First-principles data

Q: What does r²SCAN+U give for orthorhombic chromium vanadate?
A: The field gradient Vzz (Cr) is -1.59 ×10²¹ V/m², the field gradient's asymmetry (Cr) is 0.79, the quadrupole coupling size (Cr) is 5.75 MHz, the highest NQR line (Cr) is 3.16 MHz, the field gradient Vzz (V) is 1.95 ×10²¹ V/m² and the field gradient's asymmetry (V) is 0.08.

Q: What does r²SCAN give for AgGa2VO6 [C2/c]?
A: The field gradient Vzz (Ag) is -9.35 ×10²¹ V/m², the field gradient's asymmetry (Ag) is 0.73, the field gradient Vzz (Ga) is -4.52 ×10²¹ V/m², the field gradient's asymmetry (Ga) is 0.94, the quadrupole coupling size (Ga) is 18.7 MHz and the highest NQR line (Ga) is 10.6 MHz.

Q: What does r²SCAN give for Al3 Cu1 Pd2 [P4/mmm]?
A: The field gradient Vzz (Pd) is 1.00 ×10²¹ V/m², the field gradient's asymmetry (Pd) is 0.00, the quadrupole coupling size (Pd) is 15.9 MHz, the highest NQR line (Pd) is 4.78 MHz, the field gradient Vzz (Cu) is -1.60 ×10²¹ V/m² and the field gradient's asymmetry (Cu) is 0.00.

Q: What does r²SCAN give for Au1 Rh1 Se4 [P2/m]?
A: The field gradient Vzz (Rh) is 2.84 ×10²¹ V/m² and the field gradient's asymmetry (Rh) is 0.29.

Q: What does r²SCAN give for ordered Ni3Ga0.5Al1.5 [P21/m]?
A: The field gradient Vzz (Ga) is 1.21 ×10²¹ V/m², the field gradient's asymmetry (Ga) is 0.15, the quadrupole coupling size (Ga) is 5.00 MHz and the highest NQR line (Ga) is 2.51 MHz.

Task: estimate the r²SCAN+rVV10 result for ordered Rb0.25K0.75ZnBr3 [R32].
Answer: field gradient Vzz (Rb) 0.129 ×10²¹ V/m², field gradient's asymmetry (Rb) 0.00, quadrupole coupling size (Rb) 0.415 MHz, highest NQR line (Rb) 0.208 MHz, field gradient Vzz (K) 0.33 ×10²¹ V/m² and field gradient's asymmetry (K) 0.80

Task: estimate the r²SCAN result for ordered Hf1.5Ti0.5CSb [P3m1].
Answer: field gradient Vzz (Ti) 0.81 ×10²¹ V/m², field gradient's asymmetry (Ti) 0.00, quadrupole coupling size (Ti) 4.86 MHz and highest NQR line (Ti) 1.04 MHz

Task: estimate the r²SCAN+rVV10 result for C16H22N2O20P4Zn3 [P-1].
Answer: field gradient Vzz (N) 1.63 ×10²¹ V/m², field gradient's asymmetry (N) 0.08, quadrupole coupling size (N) 0.806 MHz and highest NQR line (N) 0.622 MHz

Q: What does r²SCAN give for Ni2 Pr1 Sb2 [I4/mmm]?
A: The field gradient Vzz (Ni) is 0.32 ×10²¹ V/m², the field gradient's asymmetry (Ni) is 0.00, the quadrupole coupling size (Ni) is 1.26 MHz, the highest NQR line (Ni) is 0.629 MHz, the field gradient Vzz (Sb) is 20.9 ×10²¹ V/m² and the field gradient's asymmetry (Sb) is 0.00.

Q: What does r²SCAN give for Au2Zn3Al [Cmcm]?
A: The field gradient Vzz (Al) is -1.52 ×10²¹ V/m², the field gradient's asymmetry (Al) is 0.27, the quadrupole coupling size (Al) is 5.39 MHz and the highest NQR line (Al) is 1.59 MHz.

Task: estimate the r²SCAN result for Al3 Pt1 Zr2 [R-3m].
Answer: field gradient Vzz (Zr) -1.69 ×10²¹ V/m², field gradient's asymmetry (Zr) 0.00, quadrupole coupling size (Zr) 7.18 MHz, highest NQR line (Zr) 2.15 MHz, field gradient Vzz (Al) -1.08 ×10²¹ V/m² and field gradient's asymmetry (Al) 0.80

Q: What does r²SCAN give for O4 Te1 Zn1 [Pbcn]?
A: The field gradient Vzz (Zn) is -5.25 ×10²¹ V/m², the field gradient's asymmetry (Zn) is 0.86, the quadrupole coupling size (Zn) is 15.5 MHz, the highest NQR line (Zn) is 4.19 MHz, the field gradient Vzz (Te) is -25.4 ×10²¹ V/m² and the field gradient's asymmetry (Te) is 0.10.

Q: What does r²SCAN+rVV10 give for Cs3 La2 Np1 Se6 [C2/m]?
A: The field gradient Vzz (La) is 4.78 ×10²¹ V/m², the field gradient's asymmetry (La) is 0.04, the quadrupole coupling size (La) is 23.8 MHz and the highest NQR line (La) is 5.10 MHz.

Task: estimate the r²SCAN+rVV10 result for Ca1 Pa1 Rb2 Se4 [P2/m].
Answer: field gradient Vzz (Ca) 0.94 ×10²¹ V/m², field gradient's asymmetry (Ca) 0.05, quadrupole coupling size (Ca) 0.927 MHz and highest NQR line (Ca) 0.199 MHz

Task: estimate the r²SCAN+rVV10 result for ordered La3SiTe1.5S0.5 [C2/m].
Answer: field gradient Vzz (Si) 0.29 ×10²¹ V/m², field gradient's asymmetry (Si) 0.71, field gradient Vzz (S) -0.86 ×10²¹ V/m², field gradient's asymmetry (S) 0.26, quadrupole coupling size (S) 1.44 MHz and highest NQR line (S) 0.730 MHz

Q: What does r²SCAN give for Fe1 Hf1 P1 [Pnma]?
A: The field gradient Vzz (Hf) is -5.01 ×10²¹ V/m², the field gradient's asymmetry (Hf) is 0.48, the quadrupole coupling size (Hf) is 409 MHz, the highest NQR line (Hf) is 85.5 MHz, the field gradient Vzz (Fe) is -0.72 ×10²¹ V/m² and the field gradient's asymmetry (Fe) is 0.05.

Task: estimate the r²SCAN+rVV10 result for ordered Sr0.5Ca0.5AgI3 [R-3].
Answer: field gradient Vzz (Ag) 13.4 ×10²¹ V/m², field gradient's asymmetry (Ag) 0.00, field gradient Vzz (Sr) 0.30 ×10²¹ V/m², field gradient's asymmetry (Sr) 0.00, quadrupole coupling size (Sr) 2.21 MHz and highest NQR line (Sr) 0.368 MHz

Task: estimate the r²SCAN+rVV10 result for Al3 Bi5 Br12 [R-3c].
Answer: field gradient Vzz (Al) 0.88 ×10²¹ V/m², field gradient's asymmetry (Al) 0.50, quadrupole coupling size (Al) 3.12 MHz and highest NQR line (Al) 0.897 MHz

Task: estimate the r²SCAN result for Li5PaSe5 [C2/m].
Answer: field gradient Vzz (Pa) 13.3 ×10²¹ V/m² and field gradient's asymmetry (Pa) 0.23

Task: estimate the r²SCAN result for Ca1 F8 Li2 Zr1 [I-4].
Answer: field gradient Vzz (Ca) -0.75 ×10²¹ V/m², field gradient's asymmetry (Ca) 0.00, quadrupole coupling size (Ca) 0.738 MHz, highest NQR line (Ca) 0.158 MHz, field gradient Vzz (Zr) -2.32 ×10²¹ V/m² and field gradient's asymmetry (Zr) 0.00

Task: estimate the r²SCAN+rVV10 result for K2NaYBr6 [P21/c].
Answer: field gradient Vzz (K) -0.71 ×10²¹ V/m², field gradient's asymmetry (K) 0.42, quadrupole coupling size (K) 1.03 MHz, highest NQR line (K) 0.532 MHz, field gradient Vzz (Na) 0.167 ×10²¹ V/m² and field gradient's asymmetry (Na) 0.76

Q: What does r²SCAN+rVV10 give for ReBr5 [P-1]?
A: The field gradient Vzz (Re) is -10.1 ×10²¹ V/m², the field gradient's asymmetry (Re) is 0.58, the quadrupole coupling size (Re) is 472 MHz and the highest NQR line (Re) is 134 MHz.

Q: What does r²SCAN give for Mo12NiSi3 [Pmmm]?
A: The field gradient Vzz (Ni) is -1.17 ×10²¹ V/m², the field gradient's asymmetry (Ni) is 0.17, the quadrupole coupling size (Ni) is 4.59 MHz and the highest NQR line (Ni) is 2.31 MHz.

Task: estimate the r²SCAN result for pyrite-type lead dioxide.
Answer: field gradient Vzz (Pb) 22.0 ×10²¹ V/m², field gradient's asymmetry (Pb) 0.00, field gradient Vzz (O) -12.4 ×10²¹ V/m², field gradient's asymmetry (O) 0.00, quadrupole coupling size (O) 7.67 MHz and highest NQR line (O) 2.30 MHz